HSE06 gives the (010) surface plane of orthorhombic intermetallic Ta₅W (Cmmm, #65) (13.9 Å slab) a theoretical E_gap of 0.00 eV.

HSE12 predicts that the (110) surface plane of tetragonal intermetallic RuCo₂Al₃ (P4/mmm, #123) (8.2 Å slab) has a theoretical E_gap of 0.00 eV.